Calculated properties

Calculations on Pb6Ba3Te2Se7(2-1-12) (P-31m) with r2SCAN+rVV10 yield a surface energy per unit area of 0.34 J/m². Calculations on TlBO2 (P41) with r2SCAN meta-GGA yield a mean specific surface energy of the Wulff polyhedron of 0.25 J/m² and a particle flatness (Wulff model) of 1. Calculations on RhGaMn2Zn2O8 (P4_32_12) with r2SCAN meta-GGA yield a ΔHf of -1.76 eV/atom. Calculations on the (001) surface of Cs4Na3CaBiTe3 (C2/m) with HSE06, as a correction to r2SCAN+rVV10 yield a HSE06 ionization potential of 2.31 eV and a depth of the HSE06 conduction band edge below the vacuum level at the most stable surface of 0.32 eV. Calculations on V2O5·3H2O (P1) with r2SCAN+rVV10 yield a ΔHf of -1.65 eV/atom. With r2SCAN meta-GGA, we obtain for Ru2PrB2(101) (Fddd) a surface energy per unit area of 1.88 J/m². With r2SCAN meta-GGA, we obtain for inverse perovskite lithium barium fluoride(211) a surface energy per unit area of 0.72 J/m². Calculations on V16BeAg8Ca3O48 (P1) with DFT (PBEsol) yield a volumetric mass density of 4.11 g/cm3 and a formation energy with respect to competing phases of 25 meV/atom. With r2SCAN+rVV10, we obtain for 2H-barium manganite (P6_3/mmc) a mean specific surface energy of the Wulff polyhedron of 1.02 J/m², a Wulff area ratio A_{hkl}/A_total for the dominant form of 64 %, a particle flatness (Wulff model) of 1, a particle elongation (Gibbs–Wulff construction) of 1.88, a Wadell sphericity of the Wulff polyhedron of 0.88 and a formation energy at a particle size of 5 nm of -2.577 eV/atom. Calculations on Sn5Rh2MnRb3O16 (P-1) with r2SCAN meta-GGA yield a magnetization M of 0.00 μ_B/atom. Calculations on AlIn4SbAs4(110) (I-4) with r2SCAN meta-GGA yield a surface energy per unit area of 0.67 J/m². With r2SCAN meta-GGA, we obtain for the (110) surface of Gd2Pd2O7 (Imma) (remark: may be polar) a surface energy per unit area of 1.43 J/m². With G0W0@r2SCAN, we obtain for Hg2SO4 (P2/c) a lowest direct QP gap from one-shot GW starting from r2SCAN of 5.02 eV and an Eg,dir − Eg (G0W0 on r2SCAN) of 0.97 eV. With the study of doping limits (r2SCAN+rVV10, against HSE06's band edges), we obtain for PbSnO3 (R-3) an EF − EV at the p-type doping limit of 0.78 eV. With HSE06 hybrid DFT, we obtain for K2AsP2 (Fmmm) a calculated VBM–CBM gap of 1.14 eV. Calculations on Pt4NiCo (P3m1) with r2SCAN meta-GGA yield a ΔHf of -0.09 eV/atom.